{"compound": "InGaS2 (indium gallium sulfide)", "system": "sheet, bilayer, 0° twist, S at the hollow site", "method": "HSE06@PBE", "remark": "doubtful", "ionisation energy [eV]": 6.86}
{"compound": "MoTe2 (molybdenum telluride)", "system": "sheet, 2L, θ = 180°, Te atop Mo", "method": "HSE06@PBE", "ionisation energy [eV]": 4.92}